Simulation summary

| formula | space group | case | theory | remark | net magnetization [μB per atom] |
|---|---|---|---|---|---|
| (010)-oriented monoclinic Co1 Fe1 surface | P2₁/m | 11.8 Å thick | PBEsol | - | 2.20 |
| (001)-oriented rutile MoO₂ surface | - | 7.9 Å thick | PBEsol | doubtful: the cells may differ in a second way, such as a distortion that only some of them made, so their differences needn't come from the stated change | 0.00 |